DFT results

Within DD-RSH-CAM, as a correction to r²SCAN, the K8SiTe3F6(111) surface (space group Pm-3m) is found to have a DD-RSH-CAM ionization energy (IE) of the lowest-energy facet of 4.92 eV and an electron affinity χ calculated with DD-RSH-CAM of 0.21 eV. Within DD-RSH-CAM, as a correction to r²SCAN, the (0001) surface plane of aluminium sulphide (Al2S3) (space group R-3c) is found to have a DD-RSH-CAM ionization energy (IE) of the lowest-energy facet of 7.88 eV and an electron affinity χ calculated with DD-RSH-CAM of 4.20 eV.